DFT results

hexagonal La₄Ni₁₇Ru₃ (P-62m, No. 189) by r2SCAN (remark: the magnetic order is undecided) => largest atomic moment 0.81 μB, magnetisation 0.31 T, size of the spin polarisation at Fermi level 39 %, lead of parallel spins over the best other order 1 meV per magnetic atom
RbLiO2 (P21/c) by HSE06 => theoretical band gap 4.33 eV
rhombohedral MgHfO₃ (R3c, No. 161) by HSE06 => formation energy -3.27 eV/atom
tetragonal Zn₂PtO₄ (P4₁22, No. 91) by r2SCAN => volume 11.2 Å³/atom